Simulation summary

RhTeBr (P2$_1$/m) was studied in DFT-LDA (remark: doubtful: the gap is so narrow that the bands may be inverted), where its hole conductivity effective mass (directional harmonic mean) equals 0.348 m_e.

cesium cadmium tin telluride (Cs$_2$CdSnTe$_4$) (I$\bar{4}$2m) was studied in DFT-LDA, where its hole conductivity effective mass (directional harmonic mean) equals 0.498 m_e.

Li$_2$AlGaTeSe$_3$ (P1) was studied in MS1, where its hole conductivity effective mass (directional harmonic mean) equals 0.530 m_e.

La2CoAlO6 (R-3) was studied in DFT (PBEsol), where its hole conductivity effective mass (directional harmonic mean) equals 3.200 m_e, its Hill shear modulus equals 59.91 GPa, its VRH-averaged elastic modulus E equals 163.3 GPa, its elastic tensor component C$_{11}$ equals 277.6 GPa and its elastic tensor component C$_{12}$ equals 177.5 GPa.